{"formula": "homogeneous gas reaction in which TaH3I2 and SiH4 swap ligands to yield TaH4I and SiH3I", "xc": "ωB97X-D3(BJ)", "Ta–H internuclear separation for the new bond in the first-listed product [Å]": 1.75, "Mayer bond index for the Ta-H bond formed in the first product": 0.97, "first product's Hirshfeld charge on tantalum [e]": 0.52, "Si-I distance (new bond, second product) [Å]": 2.42, "Mayer bond order (MBO) of the newly formed Si–I bond in the second product": 1.14, "charge on the silicon centre in the second product by Hirshfeld partitioning [e]": 0.28}
{"formula": "the gas-phase ligand exchange Ta((CH3)3CN)(N(CH3)2)3 + SiH2Cl2 → TaH((CH3)3CN)(N(CH3)2)2 + SiHCl2N(CH3)2", "xc": "ωB97X-D3(BJ)", "Ta–H internuclear separation for the new bond in the first-listed product [Å]": 1.82, "Mayer bond index for the Ta-H bond formed in the first product": 0.98, "first product's Hirshfeld charge on tantalum [e]": 0.59, "Si-N distance (new bond, second product) [Å]": 1.69, "Mayer bond order (MBO) of the newly formed Si–N bond in the second product": 1.24, "charge on the silicon centre in the second product by Hirshfeld partitioning [e]": 0.37}